Calculations on an atomically thin sheet of In4SSe3 with LAK (remark: doubtful) yield an EA of 4.03 eV.
With PBE, we obtain for the (100) face of stishovite (O2Si) [P42/mnm, No. 136] (10.6 Å thick) an EA of 3.97 eV. Experimentally, O2Si (phase not stated) has an electron affinity of 0.9 eV.